Calculated properties

Formula; Space group; System; Functional; Peak relaxation-time-normalized power factor at 600 K [×10¹⁰ W/(m K² s)]; Peak relaxation-time-normalized power factor at 900 K [×10¹⁰ W/(m K² s)]
Sr₃La₄O₉; Cc; mobile holes (h⁺); r²SCAN + spin-orbit coupling; 13; 14